At the DFT-PBE level, a neutral Ru interstitial in marcasite-type RuSb2 [Pnnm] (24-atom cell) shows a calculated energy separation between the highest filled and lowest empty states of 0.000 eV.
According to DFT-PBEsol, substitutional bismuth on the selenium site (BiSe) (site 3 of 4) in trigonal HfZr$_{2}$S$_{2}$Se$_{4}$ [P3m1, #156] (1 in 16) has a calculated energy separation between the highest filled and lowest empty states of 0.000 eV.
At the DFT-PBE level, substitutional cadmium on the mercury site (CdHg) (next to 4 Te) in trigonal Hg$_{3}$STe$_{2}$ [P3m1, #156] (1 in 12) shows a calculated energy separation between the highest filled and lowest empty states of 0.000 eV.
At the revPBE level, a neutral silicon monovacancy (VSi) (site 2 of 5) in orthorhombic ordered Sn$_{0.125}$Si$_{0.875}$ [Cmm2, #35] (24-atom cell) shows a calculated energy separation between the highest filled and lowest empty states of 0.000 eV.
At the GFN1-xTB (tight binding) level, a neutral Ge-on-Si antisite in Ge5Si [P21] (24-atom cell) shows a calculated energy separation between the highest filled and lowest empty states of 0.199 eV.
According to DFT-PBE, substitutional aluminum on the germanium site (AlGe) (site 7 of 9) in monoclinic Ge$_{3}$C [Cm, #8] (11.1% Al) has a calculated energy separation between the highest filled and lowest empty states of 0.000 eV.
According to rev-vdW-DF2, a substitutional boron impurity (BC) in rhombohedral graphite (carbon) [R$\bar{3}$m, #166] (1 in 32) has a calculated energy separation between the highest filled and lowest empty states of 0.000 eV.
According to DFT (LDA), a neutral arsenic antisite on the indium site (AsIn) (site 2 of 2) in trigonal In$_{2}$AlAs$_{3}$ [P3m1, #156] (24-atom cell) has a calculated energy separation between the highest filled and lowest empty states of 0.000 eV.
At the DFT-PBEsol level, monoclinic SnGeSi$_{10}$ [Cm, #8] shows a calculated energy separation between the highest filled and lowest empty states of 0.065 eV.
At the DFT (LDA) level, orthorhombic ordered Ge$_{0.375}$Si$_{0.625}$ [Amm2, #38] (under +4.5% of biaxial strain in the (001) plane) shows a calculated energy separation between the highest filled and lowest empty states of 0.000 eV.
According to DFT-HSE06, Ga substituting for Zn in HgZnSeTe [R3m] (1 in 7) has a calculated energy separation between the highest filled and lowest empty states of 0.084 eV and a largest single-site spin moment (m$_{max}$) of 0.090 Bohr magnetons.
According to mBJ, a neutral silicon monovacancy (VSi) in beta-moly disilicide (27-atom cell) has a calculated energy separation between the highest filled and lowest empty states of 0.000 eV.
At the DFT-HSE06 level, Ti substituting for In (site 2 of 2) in In3GaP4 [Amm2] (1 in 12) shows a calculated energy separation between the highest filled and lowest empty states of 1.207 eV, a net magnetic moment of the simulation cell (spin only) of 1 Bohr magnetons and a largest single-site spin moment (m$_{max}$) of 0.721 Bohr magnetons.
According to PBE+D3(BJ), a neutral tungsten monovacancy (VW) (site 4 of 4) in trigonal ordered WS$_{1.75}$Se$_{0.25}$ [P3m1, #156] (48-atom cell) has a calculated energy separation between the highest filled and lowest empty states of 0.000 eV.
At the DFT-r2SCAN level, P substituting for O (next to 1 Cd and 3 Zn) in CdZnO2 [R3m] (7.14% P) shows a calculated energy separation between the highest filled and lowest empty states of 0.184 eV.
At the rev-vdW-DF2 level, a neutral tungsten monovacancy (VW) (site 3 of 4) in trigonal ordered WSe$_{1.75}$Te$_{0.25}$ [P3m1, #156] (36-atom cell) shows a calculated energy separation between the highest filled and lowest empty states of 0.000 eV.
According to DFT (LDA), a neutral selenium antisite on the lead site (SePb) (next to 2 S and 4 Se) in tetragonal ordered PbS$_{0.5}$Se$_{0.5}$ [P4/mmm, #123] (32-atom cell) (remark: doubtful: the moment doesn't fit the electron count, so bands are partly filled on this k-mesh) has a calculated energy separation between the highest filled and lowest empty states of 0.000 eV.
According to HSE03, a neutral Ge-on-Zr antisite (site 2 of 2) in Zr2GeSiO8 [I-4] (24-atom cell) has a calculated energy separation between the highest filled and lowest empty states of 2.722 eV.
At the DFT-PBE level, substitutional niobium on the hafnium site (NbHf) in trigonal ordered Hf$_{0.5}$Zr$_{0.5}$Se$_{2}$ [P$\bar{3}$m1, #164] (under +1.5% of biaxial strain in the (0001) plane, 1 in 4) shows a calculated energy separation between the highest filled and lowest empty states of 0.000 eV.
At the DFT-PBE level, a neutral antimony monovacancy (VSb) (site 1 of 2) in monoclinic SnGeSb$_{2}$Te$_{5}$ [Cm, #8] (36-atom cell) shows a calculated energy separation between the highest filled and lowest empty states of 0.000 eV.
At the DFT-PBE level, substitutional carbon on the nitrogen site (CN) (next to 3 Si) in rhombohedral Hf$_{3}$Si$_{3}$N$_{8}$ [R3, #146] (6.25% C) (remark: doubtful) shows a calculated energy separation between the highest filled and lowest empty states of 1.069 eV.
According to DFT-PBEsol, substitutional carbon on the nitrogen site (CN) (site 1 of 8) in monoclinic ordered Sn$_{1.5}$Ge$_{1.5}$N$_{4}$ [Pm, #6] (12.5% C) has a calculated energy separation between the highest filled and lowest empty states of 0.000 eV.
According to PBEsol+D3(BJ), substitutional gallium on the zinc site (GaZn) in hexagonal zinc telluride [P6$_{3}$mc, #186] (under +1% of biaxial strain in the (0001) plane, 25% Ga) has a calculated energy separation between the highest filled and lowest empty states of 0.000 eV.
At the DFT-PBEsol level, a neutral aluminum antisite on the antimony site (AlSb) in rhombohedral ordered AlAs$_{0.5}$Sb$_{0.5}$ [R3m, #160] (28-atom cell) shows a calculated energy separation between the highest filled and lowest empty states of 0.000 eV.
At the DFT-PBEsol level, a neutral yttrium antisite on the scandium site (YSc) (site 1 of 2) in monoclinic YSc$_{2}$AlN$_{4}$ [P2/m, #10] (32-atom cell) (remark: doubtful: the cell's symmetry or starting geometry may have kept it from a lower structure) shows a calculated energy separation between the highest filled and lowest empty states of 0.153 eV.
According to DFT-PBE, Se substituting for Sb (site 2 of 7) in In2Ga4AlSb7 [R3m] (14.3% Se) has a calculated energy separation between the highest filled and lowest empty states of 0.000 eV.
According to GFN1-xTB (tight binding), trigonal Si$_{6}$Ge$_{5}$Sn [P3m1, #156] has a calculated energy separation between the highest filled and lowest empty states of 0.000 eV.
According to DFT-PBEsol, substitutional carbon on the arsenic site (CAs) (site 2 of 6) in monoclinic InGa$_{5}$As$_{6}$ [Pm, #6] (1 in 24) has a calculated energy separation between the highest filled and lowest empty states of 0.000 eV.
According to MS2, substitutional carbon on the nitrogen site (CN) (site 6 of 6) in trigonal YAlN$_{2}$ [P3m1, #156] (16.7% C) has a calculated energy separation between the highest filled and lowest empty states of 0.000 eV.
At the GFN1-xTB (tight binding) level, Ge7Si5 [Cm] shows a calculated energy separation between the highest filled and lowest empty states of 0.125 eV.
At the DFT-PBEsol level, substitutional gallium on the silicon site (GaSi) (site 3 of 3) in orthorhombic ordered Sn$_{0.25}$Ge$_{0.125}$Si$_{0.625}$ [Cmm2, #35] (1 in 20) shows a calculated energy separation between the highest filled and lowest empty states of 0.000 eV.
At the DFT-PBEsol level, substitutional lithium on the zinc site (LiZn) in kesterite-type Cu$_{2}$ZnGeTe$_{4}$ (1 in 5) shows a calculated energy separation between the highest filled and lowest empty states of 0.000 eV.